We ran HSE06-D3(BJ)//r2SCAN+rVV10 on the reaction AlCl2* → AlCl* + Cl* (decomposition of an adsorbed fragment; the group's Cl moves to a surface Si atom that is three or more bonds from its site) at neighbouring atoms of two dimers in one row (Si-AlCl2 and Si-Cl) on otherwise clean Si(001)(2×1) (2.36 nm² surface cell) (remark: its k-points omit Γ, so the gap may be too wide; the surface rearranged as it relaxed) and found that its calculated gap of the thin slab with its surface states (before the step) is 0.91 eV, its highest occupied level of the slab (before the step, relative to vacuum) is -5.75 eV, its lowest unoccupied level of the slab (before the step, relative to vacuum) is -4.83 eV, its calculated gap of the thin slab with its surface states (at the transition state) is 1.02 eV and its calculated gap of the thin slab with its surface states (with the products adsorbed) is 1.03 eV.
When the reaction O-Si(OMe)3* + H2O → O-Si(OH)(OMe)2* + MeOH (co-reactant's ligand exchange; following O-H* + Si(OMe)4 → O-Si(OMe)3* + MeOH; the grafted Si is bonded to one O of the surface) on α-cristobalite SiO2(101) at a hydroxyl coverage of 4.9 nm⁻² (one OH per silanol Si) (1.63 nm² surface cell) is calculated with HSE06-D3(BJ)//r2SCAN+rVV10, the calculated gap of the thin slab with its surface states (before the step) is 7.29 eV, the highest occupied level of the slab (before the step, relative to vacuum) is -8.21 eV, the lowest unoccupied level of the slab (before the step, relative to vacuum) is -0.92 eV, the calculated gap of the thin slab with its surface states (after the step, with any gaseous product gone) is 7.28 eV, the highest occupied level of the slab (after the step, with any gaseous product gone, relative to vacuum) is -8.40 eV and the lowest unoccupied level of the slab (after the step, with any gaseous product gone, relative to vacuum) is -1.12 eV.